Computed values

Fe-Pt-Ni compound Fe4Pt4Ni in I4/mmm, no. 139, (100) surface plane, 8.1 Å thick by HISS -> work function φ 4.38 eV